DFT results

* AlCuC2O6 in R-3: PBE (remark: doubtful) hole effective mass (harmonic mean over directions) 6.589 m_0
* TiCaO3 in Amm2: HSE06 calculated smallest valence-to-conduction band gap at the same k-point 4.572 eV; vs expt.: TiCaO3 (orthorhombic perovskite, Pnma): smallest direct gap 3.5 eV (Gamma-Gamma, approximate)
* ordered Cd0.5Zn0.5O in R3m, pressurized to 6 GPa: PBEsol unit-cell parameter a 3.300 Å, length of lattice vector c 16.90 Å, mass density 6.558 g/cm3, mean nearest-neighbour (NN) spacing 1.989 Å, shortest O nearest-neighbour distance 1.911 Å, maximum first-shell bond length around oxygen 2.156 Å
* NdVO3 in Pm-3m, at 4.5 GPa: PBEsol density of states N(E) averaged over approximately E_F ± 0.2 eV 1.470 states/eV per atom, spin polarization near E_F 73.75 %, maximum atom-resolved spin moment 3.163 μB